Calculated properties

We ran PBEsol on a neutral Fe-on-Co antisite in Co3Fe (space group Pm-3m) (32-atom cell) and found that its average outward relaxation of the first-neighbor shell around the defect is 0.016 Å and its largest host-atom relaxation distance is 0.030 Å.
When SnPbGe2Se4 (space group P4/mmm, no. 123) is calculated with optB88-vdW, the Debye temperature derived from elastic moduli is 252.4 K.